Calculated properties

Task: estimate the GGA-PBEsol result for In4GaP3Sb2 (R3m) (+0.8% biaxial strain in the (11-20) plane).
Answer: lowest optical phonon at the zone centre (negative if imaginary) 26.83 cm⁻¹

Q: What does GGA-PBEsol give for LiYPdSi (F-43m)?
A: The mean electron effective mass is 0.48 electron masses.

Task: estimate the TM result for Cs<sub>2</sub>AgPbF<sub>6</sub> (cesium silver lead fluoride) (Fm-3m).
Answer: density of states within about 0.2 eV of the Fermi level 0.153 states/eV per atom

Task: estimate the GGA-PBEsol result for ordered Sn<sub>0.125</sub>Si<sub>0.875</sub> (R3) (+4.5% (0001) biaxial strain).
Answer: volume 20.4 Å³ per atom